First-principles data

Calculations on tetragonal Ag2 Cu1 Mo2 (I4mm) (uniaxial [001] strain of +2.4%, laterally clamped) with r²SCAN yield an electronic DOS in a window of about ±0.2 eV centered on the Fermi energy of 0.690 states/eV per atom, a strain energy of 5.433 meV per atom and a uniaxial normal stress (compression negative) of 4.644 GPa.